Simulation summary

With r2SCAN, we obtain for Hf$_{2}$N$_{2}$Se(1 0 0) (space group Immm) (film 7.1 angstroms in thickness) a surface energy of 1.59 J/m².